First-principles data

We ran r2SCAN meta-GGA on Pd$_4$IrY$_5$ [P4/mmm] and found that its elastic constant (C11) is 144 GPa, its elastic constant (C12) is 88.9 GPa, its elastic constant (C13) is 76.0 GPa, its elastic constant (C33) is 156 GPa, its elastic constant (C44) is 34.5 GPa and its elastic constant (C66) is 34.0 GPa.

We ran r2SCAN+rVV10 on RhTe$_2$S$_6$ [C2/m] and found that its band centre from the Fermi level (filled shells, S 3p) is -3.15 eV.

We ran r2SCAN meta-GGA on Al$_2$ZrB$_6$ [P6/mmm] and found that its states at the Fermi level is 0.16 per eV per atom.

We ran r2SCAN meta-GGA on SrGe [Cmcm] and found that its resistivity times mean free path along worst axis is 78.1 ×10⁻¹⁶ Ω m².

When CdTl$_2$GeBr$_6$ [R3] is calculated with r2SCAN + spin-orbit coupling, the valence spin splitting is 1 meV and the conduction spin splitting is 0.00 meV.

We ran r2SCAN meta-GGA on Ba3V2O3S4 [P63] and found that its elastic constant (C11) is 71.1 GPa, its elastic constant (C12) is 42.7 GPa, its elastic constant (C13) is 31.5 GPa, its elastic constant (C33) is 90.3 GPa and its elastic constant (C44) is 22.9 GPa.

When C$_2$H$_6$O$_2$ [P2$_1$2$_1$2$_1$] is calculated with r2SCAN+rVV10, the elastic constant (C11) is 18.7 GPa, the elastic constant (C12) is 6.1 GPa, the elastic constant (C13) is 13.5 GPa, the elastic constant (C22) is 22.3 GPa, the elastic constant (C23) is 5.0 GPa and the elastic constant (C33) is 31.9 GPa.

We ran r2SCAN meta-GGA on RhPt3Zn [Cmcm] and found that its electrons per atom (filled shells, Rh 4d) is 8.4, its band centre from the Fermi level (filled shells, Rh 4d) is -2.55 eV, its electrons per atom (filled shells, Pt 5d) is 9.0, its band centre from the Fermi level (filled shells, Pt 5d) is -3.49 eV, its electrons per atom (filled shells, Zn 3d) is 10 and its band centre from the Fermi level (filled shells, Zn 3d) is -7.21 eV.